[r2SCAN+rVV10] Au2SnF8 (P-1): shear modulus = 14.8 GPa, tensile modulus = 38.8 GPa, Poisson's ratio (μ) = 0.31, density = 7.05 g/cm3, bulk modulus = 33.2 GPa, universal anisotropy index A^U = 3.1